DFT results

W$_2$N (P-31m) ((0001) biaxial strain, ε = +1%) was studied in optB88-vdW, where its density of states within about 0.2 eV of the Fermi energy equals 0.492 states/eV per atom, its energy difference ΔE with respect to the unstrained lattice equals 1.931 meV atom⁻¹ and its mean in-plane stress (negative in compression) equals 2.656 GPa.
B1 ScN (uniaxial strain ∥ [110]: -3.6%, transverse dimensions constant) was studied in RPBE, where its density of states within about 0.2 eV of the Fermi energy equals 0.022 states/eV per atom, its energy difference ΔE with respect to the unstrained lattice equals 20.49 meV atom⁻¹ and its tension-positive uniaxial stress equals -15.68 GPa.
LiAgSn2 (P-3m1) was studied in LDA, where its density of states within about 0.2 eV of the Fermi energy equals 0.386 states/eV per atom and its mean magnitude of the group velocity on the Fermi surface equals 9.223 10⁵ m/s.
Within LDA, beta-tin Si is found to have a density of states within about 0.2 eV of the Fermi energy of 0.352 states/eV per atom and a mean magnitude of the group velocity on the Fermi surface of 12.57 10⁵ m/s.
Within r2SCAN+rVV10, SrNi5 (P6/mmm) (on the lattice of LaNi5) is found to have a density of states within about 0.2 eV of the Fermi energy of 0.884 states/eV per atom, a spin polarization P close to the Fermi level of -70.48 % and a largest on-site spin moment of 0.567 Bohr magnetons.
Within r2SCAN, AgCu2Sn (Amm2) is found to have a density of states within about 0.2 eV of the Fermi energy of 0.246 states/eV per atom.
Within LAK, Ba2FeTaO6 (P4/mmm) (remark: not the ground state) is found to have a density of states within about 0.2 eV of the Fermi energy of 0.091 states/eV per atom, a spin polarization P close to the Fermi level of -56.37 % and a largest on-site spin moment of 4.105 Bohr magnetons.
Within r2SCAN, SiC (Pmm2) is found to have a density of states within about 0.2 eV of the Fermi energy of 0.140 states/eV per atom.
Mg$_2$PtPb (P6$_3$/mmc) was studied in PBE, where its density of states within about 0.2 eV of the Fermi energy equals 0.198 states/eV per atom.
InBi (F-43m) (-0.8% biaxial strain in the (110) plane) was studied in PBE (remark: doubtful), where its density of states within about 0.2 eV of the Fermi energy equals 0.114 states/eV per atom.
Ni$_4$AgCuSn$_2$ (R-3m) ((0001) biaxial strain, ε$_∥$ = +1.6%, ε$_⊥$ = 0) was studied in LDA, where its density of states within about 0.2 eV of the Fermi energy equals 0.601 states/eV per atom.
Within PBE, TaWN2 (Pmm2) (-1.5% biaxial strain in the (100) plane) is found to have a density of states within about 0.2 eV of the Fermi energy of 0.398 states/eV per atom, a mean magnitude of the group velocity on the Fermi surface of 5.276 10⁵ m/s, an energy difference ΔE with respect to the unstrained lattice of 12.04 meV atom⁻¹ and a mean in-plane stress (negative in compression) of -11.96 GPa.
Co$_4$MgGe (P-6m2) (at a pressure of 5 GPa) was studied in PBE (remark: doubtful), where its density of states within about 0.2 eV of the Fermi energy equals 1.582 states/eV per atom.
KCuPbN$_2$ (P-4m2) was studied in PBEsol, where its density of states within about 0.2 eV of the Fermi energy equals 0.719 states/eV per atom.
A sheet of YCI (+2.25% uniaxial strain along a shortest lattice vector) was studied in r2SCAN, where its density of states within about 0.2 eV of the Fermi energy equals 0.282 states/eV per atom.
AuNi3 (Pmmm) was studied in PBEsol, where its density of states within about 0.2 eV of the Fermi energy equals 1.508 states/eV per atom, its mean magnitude of the group velocity on the Fermi surface equals 2.053 10⁵ m/s, its spin polarization P close to the Fermi level equals -77.30 % and its largest on-site spin moment equals 0.655 Bohr magnetons.
CuCo7 (P4/mmm) was studied in LDA, where its density of states within about 0.2 eV of the Fermi energy equals 1.173 states/eV per atom, its spin polarization P close to the Fermi level equals -71.13 % and its largest on-site spin moment equals 1.649 Bohr magnetons.
La2TiFeO6 (R-3) (-2% biaxial strain in the (0001) plane) was studied in PBE, where its density of states within about 0.2 eV of the Fermi energy equals 0.331 states/eV per atom, its spin polarization P close to the Fermi level equals -100 % and its largest on-site spin moment equals 3.367 Bohr magnetons.
Within PBEsol, Zr$_6$CoAl$_2$ (P-62m) (+1.5% [11-20] uniaxial strain) (remark: doubtful: the k-mesh, or the interpolation on it, may be too coarse) is found to have a density of states within about 0.2 eV of the Fermi energy of 1.146 states/eV per atom.
BaPt$_5$ (P6/mmm) ((0001) biaxial strain, ε = +1.5%) was studied in SCAN, where its density of states within about 0.2 eV of the Fermi energy equals 0.526 states/eV per atom.
Within optB86b-vdW, cubic perovskite SrNbO$_3$ (remark: doubtful) is found to have a density of states within about 0.2 eV of the Fermi energy of 0.252 states/eV per atom.
SrCaScTcO6 (F-43m) was studied in vdW-DF2, where its density of states within about 0.2 eV of the Fermi energy equals 0.517 states/eV per atom.
Within SCAN, Zr$_4$CSb$_4$ (I4/mmm) is found to have a density of states within about 0.2 eV of the Fermi energy of 0.692 states/eV per atom.
Ag (Fm-3m) (-1.5% uniaxial strain along [110]) was studied in PBE, where its density of states within about 0.2 eV of the Fermi energy equals 0.261 states/eV per atom and its mean magnitude of the group velocity on the Fermi surface equals 14.21 10⁵ m/s.
Within vdW-DF-cx, Ti2TaMoSi4 (Pmm2) is found to have a density of states within about 0.2 eV of the Fermi energy of 0.436 states/eV per atom.
AgIn (P-6m2) ((11-20) biaxial strain, ε = -2%) was studied in r2SCAN+rVV10, where its density of states within about 0.2 eV of the Fermi energy equals 0.274 states/eV per atom and its mean magnitude of the group velocity on the Fermi surface equals 11.53 10⁵ m/s.
B1 AlP was studied in LDA (VWN), where its density of states within about 0.2 eV of the Fermi energy equals 0.345 states/eV per atom and its mean magnitude of the group velocity on the Fermi surface equals 6.554 10⁵ m/s.
Within LAK, NiZnGa$_4$ (C2/m) is found to have a density of states within about 0.2 eV of the Fermi energy of 0.292 states/eV per atom.
SrPd$_2$As$_2$ (P4/nmm) (with the lattice vectors of SrAu$_2$As$_2$) was studied in SCAN, where its density of states within about 0.2 eV of the Fermi energy equals 0.530 states/eV per atom.
Within PBEsol+D3, ZnGeSn2N4 (I-4) is found to have a density of states within about 0.2 eV of the Fermi energy of 0.157 states/eV per atom.
Ti$_5$VC$_4$ (P-3m1) was studied in LAK, where its density of states within about 0.2 eV of the Fermi energy equals 0.395 states/eV per atom.
Within LDA, TaMoN$_2$ (P-3m1) is found to have a density of states within about 0.2 eV of the Fermi energy of 0.392 states/eV per atom and a mean magnitude of the group velocity on the Fermi surface of 6.185 10⁵ m/s.